Simulation summary

We ran harmonic transition-state theory on optB88-vdW//rev-vdW-DF2 on the reaction SiI* + H* → HI* + Si* on Si-terminated hexagonal MoSi2(10-11) (remark: the same calculation in rev-vdW-DF2 missed its lab check on barriers; no saddle was found on the path) and found that its log10 of the forward reaction rate per site in s⁻¹ at unit coverages and 200 °C is -2.9, its log10 of the forward reaction rate per site in s⁻¹ at unit coverages and 300 °C is 0.2, its log10 of the forward reaction rate per site in s⁻¹ at unit coverages and 400 °C is 2.4 and its log10 of the site-normalized backward rate constant in s⁻¹ at unit coverages, 300 °C is 10.7.

When an O atom (neighbours Ga at 1.84 Å (which has 4 O), Zn at 2.01 Å (3 O), Zn at 2.10 Å (4 O), In at 2.21 Å (6 O); 3.74 Å from the defect) at an O vacancy (charge +2; the missing O was bonded to 3 In and 1 Zn; nearest metals In at 2.1 Å, In at 2.2 Å, Zn at 2.4 Å, In at 2.8 Å and Zn at 3.5 Å) in amorphous In-Ga-Zn oxide (In:Ga:Zn = 1:1:2) is calculated with DFT (r2SCAN) (remark: such values missed their lab check; a learned potential made the glass; includes a lasting rearrangement of the glass; the sign means little, as η is near 1), the ¹⁷O QCC (C_Q) is 3.15 MHz and the quadrupolar asymmetry parameter η_Q is 0.96.

When polar orthorhombic (Pca21) HfO2 ((101) film at 0% biaxial strain) is calculated with r²SCAN+rVV10, the mean Z* of Hf is 5.20 e and the mean Z* of O is -2.60 e.

When an Au substitutional on Ge in zinc blende Ge0.5Si0.5 [F-43m, #216] (ordered structure, -1 charge state, defect concentration 1×10²⁰ cm⁻³, electron-phonon scattering neglected) is calculated with HSE06 (partly with r²SCAN force constants) + T-matrix and Boltzmann transport (remark: the same calculation in r2SCAN missed its lab check on dopants that give free carriers; rough, as its electronic state depends on the k-points; the real, disordered material conducts heat much less well; the force constants are rough), the lattice thermal conductivity κ_L at 300 K in the mass-only approximation for defect scattering is 48.8 W/(m·K) and the κ_lat at 300 K with the defect modeled as a pure force-constant perturbation is 34.4 W/(m·K).

We ran TASK on r²SCAN geometries on bulk InAs (F-43m) in which 1.56% of the indium sites are occupied by cadmium (impurity density 2.8×10²⁰ cm⁻³) (periodically arranged neutral impurities, cell dimensions from r2SCAN+rVV10 for the undoped crystal, no spin-orbit interaction) (remark: not checked against measurements) and found that its E_F depth below E_V (undoped host in the RBA, same hole density p) is 0.119 eV and its DOS(E_F) of the pristine host under equivalent rigid-band hole doping is 3.6e+21 per eV per cm³.

We ran ωB97M(2)//PBE0-D3(BJ) on the gas-phase reaction Sn(OMe)2 → SnH(OMe) + HCHO (remark: not checked against measurements) and found that its enthalpy of reaction at 298 K is 175.7 kJ/mol.

We ran rev-vdW-DF2//r²SCAN+rVV10 on the reaction O-H* + RuO4 → O-RuO3(OH)* at a full inhibitor layer of 1,2,4-triazole (bound by triazole + OH* → C2H2N3* + H2O; 3.4 per nm²) on a-SiO2 (4.1 OH/nm²) (in-plane cell area 1.45 nm²) (remark: not checked against measurements; one patch of a glass that a learned potential made; the slab has a lower form) and found that its ΔE_rxn (separated reactants → adsorbed products) is 1.38 eV.

We ran optB88-vdW//rev-vdW-DF2 on the reaction Al(N(CH3)2)3(g) + Ir(CH2CHCH2)(CO)3(g) → IrAl(s) + 3 CH3NCH2(g) + 3/2 C2H4(g) + 3 CO(g) + H2(g) (remark: this method missed its lab check, putting depositions too far uphill) and found that its reaction energy (electronic) is 4.60 eV, its Gibbs free energy change at 200 °C for gaseous reactants and products each at 1 bar is -0.63 eV, its Gibbs free energy change at 300 °C for gaseous reactants and products each at 1 bar is -1.58 eV and its Gibbs free energy change at 400 °C for gaseous reactants and products each at 1 bar is -2.52 eV.

When the reaction Ta(NtBu)(NMe2)3 → Ta(NMe2)3* + NtBu* (Ta(NtBu)(NMe2)3 = (tert-butylimido)tris(dimethylamido)tantalum) on bare W(110) surface (in-plane cell area 1.13 nm²) is calculated with r²SCAN+rVV10 (remark: crowded by its periodic images), the Ta–N separation at the saddle point for the bond that breaks is 2.62 Å and the lower bound on the imaginary frequency along the reaction coordinate at the transition state is 86 1/cm.

When Cd on Al's site in alpha-Al2O3 [R-3c] (net spin 1 μB at charge 0 and 0 μB at charge -1) is calculated with DFT (r2SCAN) (remark: such values missed their lab check), the energy released on relaxing charge state 0 from the equilibrium geometry of charge state -1 to its own is 0.69 eV, the mean number of phonons emitted (Huang–Rhys factor) on relaxing in charge state 0 from the charge -1 geometry is 12, the effective phonon energy at charge 0, 0/-1 configuration coordinate is 33 meV, the energy released on relaxing charge state -1 from the equilibrium geometry of charge state 0 to its own is 0.81 eV, the mean number of phonons emitted (Huang–Rhys factor) on relaxing in charge state -1 from the charge 0 geometry is 15 and the effective phonon energy at charge -1, 0/-1 configuration coordinate is 36 meV.

We ran DFT (r2SCAN) on a Ga atom (bonded to 4 O; 3.48 Å from the defect) at interstitial H (charge -1; as H on metal; nearest metals In at 1.7 Å, Ga at 3.1 Å, Ga at 3.5 Å, Zn at 3.7 Å and Ga at 3.7 Å) in InGaZnO4 (amorphous, low density, 5.24 g/cm³) (remark: not checked against measurements; a learned potential made the glass; usually not the lowest form at this charge; without the cell's charged background, about 0.2 eV higher per unit of positive charge; with the core hole its sign may differ) and found that its Ga 1s BE shift (initial state only) vs. mean Ga BE of the defect-free film is 0.02 eV and its initial-state Ga 1s core-level binding energy shift relative to the same atom in the defect-free structure is 0.19 eV.

When polar orthorhombic Hf0.5Zr0.5O2 (space group Pca2_1) with 3.12% of the cations replaced by Lu and 3.12% by Ta (stress-free, Hf15Zr15LuTaO64 SQS supercell, one configuration) is calculated with DFT (r2SCAN) (remark: not checked against measurements), the one third of the trace of the optical dielectric tensor is 4.88.

When the band of the rock of SiH3 bonded to Si (2 modes per cell) at the reacting site after the step SiH4(g) → SiH3* + H* (at the two atoms of one dimer (bare Si and bare Si)) on clean Si(001)-2×1 (2.4 nm² cell) is calculated with DFT (PBEsol) (remark: not checked against measurements; the product may have lower forms), the infrared band strength per cell for out-of-plane polarisation is 0.9 km/mol.

We ran hybrid DFT (HSE06) on tetragonal (P42/nmc) Hf0.5Zr0.5O2:Mg with Mg at a cation-site fraction of 3.12% and compensating V_O at an O-site fraction of 1.56% (stress-free, Zr16Hf15MgO63 SQS supercell, one configuration) (remark: not checked against measurements; the cell is held, and may deform if free) and found that its one third of the trace of the optical dielectric tensor is 4.53.

When CH3CHCH2/NiSi2(111) (Si-terminated) is calculated with rev-vdW-DF2, the closest C(ads)–Si(surf) contact is 1.95 Å, the length of the C–H bond in the adsorbed state is 1.10 Å and the max. C-C bond length (adsorbate) is 1.57 Å.

We ran ωB97M-V//ωB97X-D3(BJ) on SiCl(g) + e⁻ → Si⁻(g) + Cl(g) (remark: not checked against measurements) and found that its 0 K thermochemical threshold energy is 3.19 eV.

When the gas-phase dissociative ionization e⁻ + InH2(SiMe3) → InH(SiMe3) + H⁺ + 2 e⁻ is calculated with CCSD(T)//ωB97X-D3(BJ) (remark: not checked against measurements), the 0 K thermochemical threshold energy is 16.56 eV.

We ran r²SCAN+rVV10 + SOC on Mn on Mo's site in free-standing monolayer 2H-MoSe2 (remark: such values missed their lab check) and found that its charge-state transition level (+/0) referenced to the VBM is 0.29 eV, its charge-state transition level (+/0) under the CBM is 1.17 eV, its (+1/0) charge transition level relative to the vacuum level is -5.19 eV, its charge-state transition level (0/-) referenced to the VBM is 1.10 eV, its charge-state transition level (0/-) under the CBM is 0.37 eV and its (0/-1) charge transition level relative to the vacuum level is -4.38 eV.

When H2O(ads) on Co(0001) is calculated with detailed balance with unit sticking on rev-vdW-DF2 (remark: this method missed its lab check on binding energies), the log₁₀ of the desorption rate coefficient in s⁻¹ at 200 °C is 10.8, the log₁₀ of the desorption rate coefficient in s⁻¹ at 300 °C is 11.4 and the log₁₀ of the desorption rate coefficient in s⁻¹ at 400 °C is 11.8.

When the gas-phase reaction GaH3 + H2S → GaH2(SH) + H2 is calculated with transition-state theory on ωB97M-V//PBE0-D3(BJ) (remark: not checked against measurements; the barrier from the reactants' complex may be much higher), the log10 of the pseudo-first-order rate coefficient (s⁻¹) at 200 °C under 100 Pa of the co-reactant is -1.0, the log10 of the pseudo-first-order rate coefficient (s⁻¹) at 300 °C under 100 Pa of the co-reactant is -0.2 and the log10 of the pseudo-first-order rate coefficient (s⁻¹) at 400 °C under 100 Pa of the co-reactant is 0.4.

When the reaction MoCl5 → MoCl4* + Cl* at a full inhibitor layer of 1,3-dimethylimidazol-2-ylidene (bound by IMe → C5H7N2* + ½ H2; 2.6 per nm²), less one molecule per cell, on bare Mo(110) surface (1.54 nm² slab cell, gas phase at 10 Pa) is calculated with transition-state theory on optB88-vdW//r²SCAN+rVV10 (remark: not checked against measurements; with estimated vibrations), the log10(k/s⁻¹) from the adsorbed state at 400 °C is 12.5.

When an isolated pair of neutral Mg and Ag atoms (lowest electronic state found, the interaction energy over the bare nuclei's repulsion) is calculated with scalar-relativistic r²SCAN (remark: not checked against measurements), the φ(r = 0.5 Å) is 0.0669, the φ(r = 0.6 Å) is 0.0457, the φ(r = 0.7 Å) is 0.0322, the φ(r = 0.8 Å) is 0.0233, the φ(r = 0.9 Å) is 0.0170 and the φ(r = 1 Å) is 0.0121.

We ran scalar-relativistic CCSD(T) on a single gas-phase pair of neutral Sr and Te atoms (classical trajectories on the repulsive branch of the lowest potential curve found, at the stated c.m. energy) (remark: not checked against measurements) and found that its σ_m at 100 eV is 5.76 Å², its σ_m at 300 eV is 3.48 Å², its σ_m at 1000 eV is 1.88 Å² and its σ_m at 3000 eV is 0.991 Å².

When interstitial H next to interstitial H in 4H-SiC [P63mc] (net spin 1 μB at charge -1 and 0 μB at charge -2) is calculated with HISS (remark: one charge is never the lowest (negative U); the pair isn't bound at some charges), the ΔQ (-1/-2) is 1.14 amu^½ Å and the peak atomic displacement for the -1/-2 charge-state pair is 0.25 Å.